Calculated properties

r2SCAN+rVV10 run on clean ruthenium (10-10) surface, reaction Ru(EtCp)2 → C14H17Ru* + H* (by C-H scission; Ru(EtCp)2 = bis(ethylcyclopentadienyl)ruthenium) at a full inhibitor layer of (dimethylamino)trimethylsilane (bound by SiMe3(NMe2) → SiC5H14N* + ½ H2; 2.2 per nm²), less one molecule per cell,, 0.92 nm² of surface per supercell (remark: not checked against measurements; crowded by its periodic images; its electronic state is in doubt; r2SCAN+rVV10's magnetism here may be an artefact) finished: activation barrier (from the adsorbed state) = 0.77 eV
transition-state theory on optB88-vdW//r2SCAN+rVV10 run on m-HfO2(-111) with surface hydroxyls present as bridging OH (2.3 nm⁻²) and terminal OH (2.3 nm⁻²), reaction C4H9S* + H* → BuSH at a full inhibitor layer of butanethiol (bound by BuSH + OH* → C4H9S* + H2O; 3.8 per nm²), 1.31 nm² of surface per supercell (remark: r2SCAN+rVV10 missed its lab check on layers' densities and losses; the loss may only thin the layer; the saddle may be that of another motion) finished: log10 of the net rate per site in s⁻¹, ignoring competing reactions (150 °C) = -2.9, log10 of the net rate per site in s⁻¹, ignoring competing reactions (250 °C) = 1.2, log10 of the net rate per site in s⁻¹, ignoring competing reactions (350 °C) = 3.9, log10 of the net rate per site in s⁻¹, ignoring competing reactions (450 °C) = 5.9
rev-vdW-DF2//r2SCAN+rVV10 run on bare TiC(100), reaction Hf(NMe2)4 → C8H23HfN4* + H* (by C-H scission; Hf(NMe2)4 = tetrakis(dimethylamido)hafnium), 1.21 nm² cell (remark: r2SCAN+rVV10 missed its lab check on barriers) finished: activation barrier (from the adsorbed state) = 1.09 eV, transition-state energy (relative to the separated reactants) = -1.22 eV
transition-state theory on r2SCAN+rVV10 run on amorphous Si3N4 surface with 4.3 NH2 nm⁻² and 4.3 NH nm⁻², reaction N-H* + HfCl4 → N-HfCl3* + HCl at a full inhibitor layer of (3-aminopropyl)triethoxysilane (bound by APTES → SiC9H22NO3* + H*; 1.7 per nm²), less one molecule per cell,, 1.16 nm² slab cell, gas phase at 10 Pa (remark: not checked against measurements; its edge-sharing tetrahedra may be unusually reactive; one patch of a glass that a learned potential made; the separated products may be too high; the slab has a lower form; with estimated vibrations) finished: Arrhenius activation energy of desorption of the gaseous product (250 °C) = 0.66 eV, log10 of the prefactor of desorption of the gaseous product in s⁻¹ (250 °C) = 15.8, log10 of the rate constant of desorption of the gaseous product in s⁻¹ (250 °C) = 9.4
HSE06-D3(BJ)//r2SCAN+rVV10 run on hexagonal-phase La2O3(0001) hydroxylated to 10.0 OH groups/nm², reaction [C6H6N]* + MoO2Cl2 → Cl* + [C6H6N]MoO2Cl at a full inhibitor layer of aniline (bound by aniline + OH* → C6H6N* + H2O; 3.3 per nm²), 1.20 nm² of surface per supercell (remark: not checked against measurements; from a constrained structure, not a true saddle; the constraint may raise the top; the slab has a lower form; the surface has many forms, and lower ones may exist) finished: transition-state energy (relative to the separated reactants) = -0.57 eV, activation barrier (from the adsorbed state) = 0.33 eV
r2SCAN+rVV10 run on clean copper (111) surface, reaction [C4H9S]* + CoCp(CO)2 → C5H5* + [C4H9S]Co(CO)2 (CoCp(CO)2 = dicarbonyl(cyclopentadienyl)cobalt) at a full inhibitor layer of butanethiol (bound by BuSH → C4H9S* + ½ H2; 6.1 per nm²), 1.48 nm² of surface per supercell (remark: not checked against measurements; an inhibitor lifts off the surface, over an unknown barrier; from a constrained structure, not a true saddle; its electronic state is in doubt) finished: transition-state energy (relative to the separated reactants) = 3.25 eV, activation barrier (from the adsorbed state) = 3.62 eV
r2SCAN+rVV10 run on bare (100) face of TiN, reaction Mo(CO)6 → Mo(CO)5* + CO* at a full inhibitor layer of butanal (bound by butanal → C4H7O* + ½ H2; 5.6 per nm²), 1.78 nm² of surface per supercell (remark: not checked against measurements; from a constrained structure, not a true saddle) finished: transition-state energy (relative to the separated reactants) = 1.50 eV, activation barrier (from the adsorbed state) = 2.06 eV, shift of the transition-state energy by the inhibitor (inhibited less uninhibited surface, each at its best site) = 2.59 eV
transition-state theory on r2SCAN+rVV10 run on clean distorted cubic-phase TaN(100), reaction SiMe2(NMe2)2 → SiMe2(NMe2)* + NMe2* (SiMe2(NMe2)2 = bis(dimethylamino)dimethylsilane), 1.54 nm² slab cell, gas phase at 10 Pa (remark: this method missed its lab check on sticking probabilities; a structure isn't fully relaxed; the ideal slab's distortion is peculiar to this cell; the product can fall back, so it assumes a further step that takes 1 s) finished: log10 of the net rate per site in s⁻¹, ignoring competing reactions (150 °C) = 1.2, log10 of the net rate per site in s⁻¹, ignoring competing reactions (250 °C) = 1.2, log10 of the net rate per site in s⁻¹, ignoring competing reactions (350 °C) = 1.2, log10 of the net rate per site in s⁻¹, ignoring competing reactions (450 °C) = 0.2
transition-state theory on r2SCAN+rVV10 run on bare W(110), reaction Si(OH)(OtBu)3 → Si(OH)(OtBu)2* + OtBu* (Si(OH)(OtBu)3 = tris(tert-butoxy)(hydroxy)silane) at a full inhibitor layer of (dimethylamino)trimethylsilane (bound by SiMe3(NMe2) → SiC5H14N* + ½ H2; 2.0 per nm²), 1.48 nm² cell, gas at 10 Pa (remark: not checked against measurements; from a constrained structure, not a true saddle; the inhibitors move aside, over an unknown barrier; with estimated vibrations) finished: log10 of the prefactor of the reaction from the adsorbed state in s⁻¹ (250 °C) = 11.5, log10 of the rate constant of the reaction from the adsorbed state in s⁻¹ (250 °C) = -50.6
RPBE//r2SCAN+rVV10 run on clean cobalt (0001) surface, reaction HfCp2Cl2 → Hf(C5H5)2Cl* + Cl* (HfCp2Cl2 = dichlorobis(cyclopentadienyl)hafnium), 0.84 nm² of surface per supercell (remark: not checked against measurements) finished: reaction energy (from the separated reactants to the adsorbed products, with the surface annealed) = 0.98 eV
transition-state theory on rev-vdW-DF2//r2SCAN+rVV10 run on amorphous MoO3 with 4.1 OH/nm² (model of the native oxide on Mo), MoO2Cl2 adsorbed on a full inhibitor layer of pyridine (bound by pyridine → C5H4N* + H*; 2.0 per nm²), 1.46 nm² slab cell, gas phase at 10 Pa (remark: not checked against measurements; a structure isn't fully relaxed; its electronic state is in doubt; one patch of a glass that a learned potential made; with estimated vibrations) finished: log10 of the equilibrium fractional coverage by the intact molecule, ignoring reactions (400 °C) = -1.7
optB88-vdW//r2SCAN+rVV10 run on bare Pt(111), reaction C4H9S* → C4H8 + SH* at a full inhibitor layer of butanethiol (bound by BuSH → C4H9S* + ½ H2; 5.4 per nm²), 1.67 nm² cell (remark: r2SCAN+rVV10 missed its lab check on layers' densities and losses; a higher saddle may lie on the way; the reference surface relaxed to a lower form) finished: activation barrier = 1.65 eV